A (100)-oriented surface of orthorhombic perovskite CdO₃Sn (slab thickness = 11.2 Å) was studied in OFR2, where its EA equals 5.2 eV.
A neutral V_Cu center in Ba₂CuSr₂ (P4/mmm, tetragonal) (30-atom host supercell) was studied in r²SCAN, where its mean radial displacement of the defect's first coordination shell (positive outward) equals 0.052 Å and its max. displacement of host atoms equals 0.092 Å.
Within r²SCAN, a (001)-oriented surface of Ag₃Au₄In₂ (C2/m, monoclinic) (slab thickness = 8.4 Å) is found to have a mean nearest-neighbor separation of 2.798 Å, a geometric slab thickness excluding atomic radii of 7.206 Å and a separation of the closest pair of atoms of 2.796 Å.
Within PBEsol, Al₄Cu₃InNi₂ (Cm, monoclinic) is found to have a volume of 14 Å³/atom.
Within PBEsol+D3(BJ), AsTe2 (P-3m1) is found to have a D(E) averaged from about 0.2 eV below to about 0.2 eV above EF of 0.670 states/eV per atom.
Within PBEsol, GaInO₆Sc₂ (R3̄, rhombohedral) is found to have a crystallographic density Dx of 5.094 g/cm^3, a mean nearest-neighbor separation of 2.034 Å, a cell parameter a of 5.281 Å, a cell parameter along the c axis of 15.00 Å, a mean bond length at the In site for 6-fold coordination of 2.178 Å and a mean bond length at the Ga site for 6-fold coordination of 2.013 Å.
Within revTPSS, a neutral Mgᵢ center in KMg₂NaP₂ (P4mm, tetragonal) (24-atom cell, μi = μi(pure element)) (remark: doubtful: it includes the strain energy of another functional's geometry) is found to have a defect formation energy of 2.7 eV.
Within LDA, OSn₂Ti₆ (Fm3̄m, cubic) is found to have a D(E) averaged from about 0.2 eV below to about 0.2 eV above EF of 1.283 states/eV per atom.